[RPBE] interfacial Ru in the Ir(111)/bcc-Ta(110) coincidence-lattice supercell, 0.77 nm² of interface per solute atom, supercell with 6:5 surface cells, rotation angle 19.5°, in-plane strains in Ta of 0.8% and -1.3% (remark: the same calculation in r2SCAN missed its lab check; an idealized interface, with no sites tried inside the Ta; the conductor would break within itself first): Rice-Wang change in the work of separation per solute atom (negative if embrittling) (solute on the Ta fracture surface) = -0.21 eV
[RPBE] Ar at the coincidence interface of Cu(111) with Ru(0001), one solute atom per 0.72 nm², matched at 13:12 surface cells, rotated by 16.1°, Ru strained by -2.7% and -2.7% (remark: the same calculation in r2SCAN missed its lab check; an idealized interface, with no sites tried inside the Ru; the conductor would break within itself first): Rice-Wang change in the work of separation per solute atom (negative if embrittling) (solute on the Ru fracture surface) = -5.29 eV
[RPBE] C at the bcc W Σ19 (116)[1-10] symmetric tilt boundary, Γ = 1/0.62 atoms/nm² (remark: only its sign in r2SCAN was checked against measurements): Rice-Wang change in the work of separation per solute atom (negative if embrittling) (solute left where the cleavage finds it) = -0.31 eV
[RPBE] N at the coincidence interface of Rh(111) with N-terminated WC-type TaN(0001), solute coverage 1 atom per 1.00 nm², 16:13 coincidence cell, 13.9° rotation, TaN strained 1.5% and 1.5% (remark: the same calculation in r2SCAN missed its lab check; an idealized interface, with no sites tried inside the TaN; the fracture surfaces are metastable): Rice-Wang change in the work of separation per solute atom (negative if embrittling) (solute on the TaN fracture surface) = -0.17 eV
[RPBE] interstitial F in the coincidence interface of θ-CuAl2(001), terminated by Al, with WC-type TaN(0001), terminated by Ta, solute coverage 1 atom per 1.08 nm², 3:15 coincidence cell, 15° rotation, TaN strained 0.1% and -3.7% (remark: the same calculation in r2SCAN missed its lab check; an idealized interface, with no sites tried inside the TaN; the conductor would break within itself first; the fracture surfaces are metastable): Rice-Wang change in the work of separation per solute atom (negative if embrittling) (solute on the TaN fracture surface) = -1.21 eV
[r2SCAN meta-GGA] substitutional W on the Rh site at the Σ3 (111)[1-10] symmetric tilt grain boundary of CsCl-type RhAl, Γ = 1/0.61 atoms/nm² (remark: not checked against measurements; the fracture surfaces are metastable): Rice-Wang change in the work of separation per solute atom (negative if embrittling) (solute left where the cleavage finds it) = 0.99 eV, change in the work of separation per area (solute left where the cleavage finds it) = 0.26 J/m², free-surface segregation energy from a substitutional site in bulk RhAl (negative if bound) (solute left where the cleavage finds it) = 0.13 eV
[r2SCAN meta-GGA] Mn-for-Ru substitution at the CSL interface of RuAl(110) and 3C-SiC(111) (Si-terminated), solute coverage 1 atom per 1.64 nm², 13:20 coincidence cell, 16.1° rotation, SiC strained 0.8% and -1.3% (remark: this method missed its lab check; an idealized interface, with no sites tried inside the SiC): Rice-Wang change in the work of separation per solute atom (negative if embrittling) (solute on the RuAl fracture surface) = -0.41 eV, change in the work of separation per area (solute on the RuAl fracture surface) = -0.04 J/m²
[r2SCAN meta-GGA] B substituting for Si at the metastable form of the coincidence interface of Si-terminated NiSi2(111) with O-terminated α-quartz SiO2(0001), solute coverage 1 atom per 0.88 nm², 7:4 coincidence cell, 19.1° rotation, SiO2 strained 2.4% and 2.4% (remark: this method missed its lab check; an idealized interface, with no sites tried inside the SiO2; the partner has distorted; the clean interface may be only metastable; the fracture surfaces are metastable; the conductor would break within itself first; the bare oxygen-rich face may have a lower form): Rice-Wang change in the work of separation per solute atom (negative if embrittling) (solute on the NiSi2 fracture surface) = -0.20 eV, change in the work of separation per area (solute on the NiSi2 fracture surface) = -0.04 J/m²
[RPBE] Bi-doped Σ7 (321)[-111] symmetric tilt grain boundary in fcc Cu, Γ = 1/0.96 atoms/nm² (remark: only its sign in r2SCAN was checked against measurements): Rice-Wang change in the work of separation per solute atom (negative if embrittling) (solute at its most stable site on either fracture surface) = -1.55 eV
[RPBE] Ir at the coincidence interface of Cu(111) with β-Si3N4(0001), one solute atom per 0.50 nm², matched at 9:1 surface cells, rotated by 0°, Si3N4 strained by -0.3% and -0.3% (remark: the same calculation in r2SCAN missed its lab check; an idealized interface, with no sites tried inside the Si3N4; the conductor would break within itself first; the fracture surfaces are metastable): Rice-Wang change in the work of separation per solute atom (negative if embrittling) (solute on the Cu fracture surface) = 0.36 eV
[rev-vdW-DF2] interfacial P in the Rh(111)/two-layer graphene coincidence supercell, one solute atom per 0.81 nm², matched at 13:16 surface cells, rotated by 13.9°, graphene strained by -1.6% and -1.6% (remark: the same calculation in r2SCAN missed its lab check; an idealized interface, with no sites tried inside the graphene): Rice-Wang change in the work of separation per solute atom (negative if embrittling) (solute on the graphene fracture surface) = 4.96 eV
[DFT (PBEsol)] Y solute at the Σ17 (530)[001] symmetrical tilt GB in bcc Mo, Γ = 1/0.87 atoms/nm² (remark: only its sign in r2SCAN was checked against measurements): Rice-Wang change in the work of separation per solute atom (negative if embrittling) (solute at its most stable site on either fracture surface) = -2.15 eV
[RPBE] Al_Ni at the Σ3 (111)[1-10] STGB in fluorite-structured NiSi2, Γ = 1/0.88 atoms/nm² (remark: not checked against measurements; a lower, rearranged form isn't counted): Rice-Wang change in the work of separation per solute atom (negative if embrittling) (solute at its most stable site on either fracture surface) = 0.72 eV
[RPBE] Cu replacing Mo at the coincidence heterointerface of the tetragonal polymorph of MoSi2, (110) face, and the Ta-terminated (0001) face of WC-prototype TaN, solute coverage 1 atom per 0.71 nm², 4:9 coincidence cell, 0.1° rotation, TaN strained 2.8% and 2.5% (remark: the same calculation in r2SCAN missed its lab check; an idealized interface, with no sites tried inside the TaN; the conductor would break within itself first): Rice-Wang change in the work of separation per solute atom (negative if embrittling) (solute on the TaN fracture surface) = 0.16 eV
[RPBE] P segregated to the coincidence interface between Cu(111) and N-terminated wurtzite AlN(000-1), solute coverage 1 atom per 0.72 nm², 13:9 coincidence cell, 13.9° rotation, AlN strained -2.2% and -2.2% (remark: the same calculation in r2SCAN missed its lab check; an idealized interface, with no sites tried inside the AlN; the cell's two interfaces act on each other across the thin layer; the fracture surfaces are metastable; the conductor would break within itself first): Rice-Wang change in the work of separation per solute atom (negative if embrittling) (solute on the Cu fracture surface) = -0.99 eV
[r2SCAN meta-GGA] O at the coincidence interface of Mo(110) with β-Si3N4(0001), one solute atom per 1.05 nm², matched at 15:2 surface cells, rotated by 19.5°, Si3N4 strained by 3.6% and 1.5% (remark: this method missed its lab check; an idealized interface, with no sites tried inside the Si3N4; a lower structure may exist; the fracture surfaces are metastable; the parted face has a broken bond, near which the guest sits; includes a transfer of charge that parted faces wouldn't have): Rice-Wang change in the work of separation per solute atom (negative if embrittling) (solute on the Si3N4 fracture surface) = 1.21 eV, change in the work of separation per area (solute on the Si3N4 fracture surface) = 0.18 J/m²